We ran LC-ωPBE-D3(BJ)/SMD//B3LYP-D4 with no outer waters and a literature proton hydration energy on the loss of H⁺ from the neutral complex [ZrCl3(OH)(H2O)2] to give [ZrCl3(OH)2(H2O)]⁻ in water (remark: the same calculation in ωB97M-V/SMD missed its lab check; the method's mean absolute error on like measurements is 4.1 log units) and found that its acid dissociation exponent at 25 °C is 2.2.

We ran r2SCAN on rescaled PBEsol geometries on a freestanding [111]-oriented nanowire, 1.25 nm in diameter, of platinum in Fm-3m, cubic (55 atoms/cell) (remark: not checked against measurements) and found that its energy per atom relative to the bulk crystal at 0 K is 0.634 eV/atom and its energy relative to bulk, normalised to the nominal surface area (T = 0 K) is 2.08 J m-2.